* dissociation of adsorbed SiHCl into adsorbed SiCl and an adsorbed H atom on Si-terminated MnP-type RhSi(011) (axes b < a < c): RPBE//rev-vdW-DF2 (remark: not checked against measurements) ΔE_rxn (species adsorbed separately) -0.14 eV
* conversion of the ring species cyclo[CH(O)CH₂CH₂CHCHCH₂CH₂CH]* to cyclo[C(O)CH₂CH₂CHCHCH₂CH₂CH]* with release of H* onto Cu(111): RPBE//rev-vdW-DF2 (remark: not checked against measurements) ΔE_rxn (species adsorbed separately) 0.03 eV
* GaAs(100)-(2×2), ending in As-S pairs, surface As atom (bonded to S and 2 Ga; level with the surface's top heavy atom; one of 4 alike): r2SCAN+rVV10 length of the As–S bond 2.36 Å, length of the As–Ga bond 2.52 Å
* Pca2_1 Hf₀.₅Zr₀.₅O₂ (001) slab in vacuum (2 cation layers), polar along c, alternating Hf/Zr cation planes, 26 Å² surface cell with 2 O per face exchanged for 2 F each, faces named after the polarization direction as cut: r2SCAN+rVV10 (remark: not checked against measurements; the film left that phase as it relaxed, and what it became depends on the search; the k-mesh can miss a band edge) ionization potential (IP) on the positive-polarization side 7.91 eV, ionization potential of the negatively polarized surface 7.91 eV, electron affinity (positive polarization face) 3.12 eV, electron affinity χ of the negatively poled surface 3.12 eV, computed VBM–CBM gap (counting any surface states) 4.79 eV
* freestanding WSe₂ monolayer with adsorbed CHF₃, molecular adsorbate, areal density 0.66 nm⁻²: r2SCAN+rVV10 deformation energy of the surface 0.00 eV, adsorbate preparation energy 0.00 eV, interaction energy between the distorted adsorbate and distorted surface -0.19 eV, nonlocal vdW term of the adsorption energy -0.14 eV, change in vibrational zero-point energy (ZPE) due to adsorption 0.01 eV, ω_max of the adsorbate (harmonic) 3093 cm-1
* CuAu-ordered GaAlAs₂, Sb atom occupying an Al lattice site, alloy with an ordered atomic arrangement: DD-RSH-CAM (remark: a charge may not be stable) transition level ε(0/-) measured from the VBM 2.00 eV, transition level ε(0/-) measured down from the CBM 0.03 eV
* Al2Y [Fd-3m], interstitial Cl: LAK + defect scattering theory (remark: not checked against measurements) specific residual resistivity (dilute limit) 40.2 μΩ cm per at.%
* wurtzite gallium nitride [P6₃mc], Co atom occupying a Ga lattice site, charge -1, spin 3/2, about C3v symmetry, nucleus: N with 3 Ga at 1.91 Å and 1 Co at 2.03 Å, 2.03 Å from the atom with the most spin, mean of 4 alike: HSE06 ¹⁴N A-tensor eigenvalue of smallest magnitude 3.71 MHz, ¹⁴N principal hyperfine coupling constant (middle by magnitude) 3.84 MHz, largest-magnitude principal value of the ¹⁴N hyperfine tensor 6.26 MHz, core contribution to A_iso(¹⁴N) -0.77 MHz
* polar orthorhombic (Pca21) ZrO₂, -3% biaxial strain in the (101) plane of the film: PBEsol (remark: not checked against measurements) mean strain-clamped static permittivity, electronic plus ionic 24.9, clamped out-of-plane dielectric constant of the film (static) 26.7, mean optical dielectric constant 5.54, static relative permittivity εr along the long axis a at constant strain 21.9, ε22^S (static) 24.9, polar-axis (c) static dielectric constant, strain-clamped 27.9
* O-vacancy defect near the Al₂O₃–In₀.₅Ga₀.₅As(001) (cation-terminated) interface, 0.1 Å into the In0.5Ga0.5As from interface 1, the upper cation-terminated (001) face of In0.5Ga0.5As against Al2O3, total charge 0, reaction: the O vacancy + H2 → 2 H on its cations: r2SCAN + harmonic transition-state theory (remark: one path at one site in one model; an end point may not be fully relaxed; the path dips below its end; only H's modes are counted; no tunnelling; not checked against measurements) KIE (kH/kD) of the reverse reaction at 125 °C 2.1, KIE (kH/kD) of the reverse reaction at 400 °C 1.7
* the aqueous equilibrium [Ni(C2H8N2)(H2O)4]²⁺ + C2H8N2 ⇌ [Ni(C2H8N2)2(H2O)2]²⁺ + 2 H2O, ligand, in any protonation state: ethylenediamine: LC-ωPBE-D3(BJ)/SMD//B3LYP-D4 with no outer waters (remark: the same calculation in ωB97M-V/SMD missed its lab check; the method's mean absolute error on like measurements is 8.8 log units) log₁₀ K_bind (25 °C) 14.2
* elementary step cyclo[CH(O)CHCHCHCH]* + O* -> cyclo[CCHCH(O)CHCH]* + OH* on the W(110) surface: harmonic transition-state theory on r2SCAN+rVV10//rev-vdW-DF2 (remark: the same calculation in rev-vdW-DF2 missed its lab check on barriers) common logarithm of the rate constant of the forward reaction in s⁻¹ per site, at 200 °C and unit coverages -4.1, common logarithm of the rate constant of the forward reaction in s⁻¹ per site, at 300 °C and unit coverages -1.1, common logarithm of the rate constant of the forward reaction in s⁻¹ per site, at 400 °C and unit coverages 1.1, lg(k_rev/s⁻¹) at 300 °C, site-normalised, unit coverages 8.5
* adsorbate-free Ta(110), etch step Cl2(g) → 2 Cl (each on 3 Ta) (Cl2 breaking its Cl-Cl bond), periodic surface cell, 1.23 nm² in area: r2SCAN+rVV10 (remark: not checked against measurements; no saddle was found) forward activation energy, relative to the initial state (IS) 0.00 eV
* the gas-phase dissociation SiH3OO⁻ (rearranged) → O2 + SiH3⁻, parent molecule: silylperoxyl radical: ωB97M-V//ωB97X-D3(BJ) (remark: not checked against measurements) dissociation energy D_0 3.28 eV
* gas-phase dissociative electron attachment e⁻ + Mo(NMe2)4 → Mo(NMe2)3 + NMe2⁻: PBE0-D3(BJ)//ωB97X-D3(BJ) (remark: not checked against measurements) thermodynamic threshold energy at 0 K 2.38 eV
* Cl adatom on freestanding monolayer β-antimonene: r2SCAN+rVV10 ground-state charge for electron chemical potential at midgap -1 e
* gaseous La(OMe)2, name: dimethoxolanthanum: ωB97M-V without VV10//ωB97X-D3(BJ) electric dipole moment 0.64 D
* amorphous Si₃N₄ film surface with NH₂ and NH site densities of 4.3 and 4.3 nm⁻², respectively, reaction N-H* + MoOF4 → N-MoF4(OH)*, at a gas pressure of 10 Pa, in a 1.16 nm² simulation cell: transition-state theory on rev-vdW-DF2//r2SCAN+rVV10 (remark: this method missed its lab check on sticking probabilities; a higher saddle may lie on the way; an electron probably moves on adsorption; its edge-sharing tetrahedra may be unusually reactive; one patch of a glass that a learned potential made; the saddle may be that of another motion; the slab has a lower form; with estimated vibrations) log10 k_fwd (k_fwd in s⁻¹, adsorbed reactant) at 250 °C 0.9
* CCHC(C)CHCHCC(ads) on Ru(0001): optB88-vdW//rev-vdW-DF2 (remark: the same calculation in rev-vdW-DF2 missed its lab check) E_form using CH₄ gas and H₂ gas as references 8.53 eV
* amorphous InGaZnO4, O atom (neighbours Ga at 1.81 Å (which has 4 O), Ga at 1.86 Å (4 O), In at 2.23 Å (6 O); 2.62 Å from the defect) at an O vacancy (charge +2; the missing O was bonded to 1 In, 1 Ga and 2 Zn; nearest metals Zn at 1.9 Å, Ga at 2.1 Å, Zn at 2.5 Å, In at 3.0 Å and Ga at 3.1 Å): HSE06 on r2SCAN geometries (remark: such values missed their lab check; a learned potential made the glass) C_Q(¹⁷O) 5.32 MHz, quadrupole asymmetry parameter η 0.57
* vacant O site in amorphous In–Ga–Zn oxide (In:Ga:Zn = 1:1:4), averaged over sites, EF = CBM, ½O₂ reference: HSE06 (relaxed in HSE06) (remark: a learned potential made the glass; not checked against measurements) energy required to form the defect in charge state +2 3.54 eV
* disilicon dinitride oxide [Cmc2₁], interstitial Cl atom: r2SCAN with HSE06 band edges (remark: a lower state may be missing; the host's gap may be too narrow) transition level ε(+/0) measured from the VBM 1.38 eV, transition level ε(+/0) measured down from the CBM 5.23 eV, transition level ε(0/-) measured from the VBM 2.02 eV, transition level ε(0/-) measured down from the CBM 4.60 eV
* silver [Fm3̄m], under [110] uniaxial tensile stress: r2SCAN smallest silver–silver separation at maximum stress between atoms that were neighbours at zero strain 2.87 Å, longest Ag–Ag bond length at peak stress (bonds as defined in the unstrained crystal) 3.12 Å
* ScCuSi [P-62m], r2SCAN structure: LAK + Boltzmann transport with a constant mean free path (remark: the same calculation in r2SCAN missed its lab check; so anisotropic that a polycrystal's value can lie far from the mean) ordinary Hall coefficient R0 at 295 K in a weak field parallel to a (negative for electron-like carriers) -10.4 ×10⁻¹⁰ m³/C, low-field ordinary Hall coeff. (295 K, B ∥ c, n-type negative) 20.9 ×10⁻¹⁰ m³/C, ordinary RH at 295 K (low-field limit, directional average, negative if electron-like) 0.007 ×10⁻¹⁰ m³/C